First-principles data

formula; symmetry; case; functional; calculated band gap [eV]
ScCu₂GaO₄; P3̄m1, #164; at 12 GPa; r²SCAN0; 3.91
TaWS₄; P6̄m2, #187; -; rev-vdW-DF2; 0.00
aluminum tantalate; Cmmm, #65; -; SCAN; 2.32
W4S7Se; Pm; +0.5% uniaxial strain along [010]; rev-vdW-DF2; 0.81
FeO; Fm-3m; +1% biaxial strain in the (001) plane, other dimensions held; PW91; 0.00
InB7N8; Cmm2; at 8 GPa; HSE; 3.70
NaScTi₂O₆; P4/mmm, #123; -; HSE; 2.89
TaWMo₂Se₈; Pmm2, #25; biaxially strained by +0.75% in the (010) plane; PBE+D3(BJ); 0.00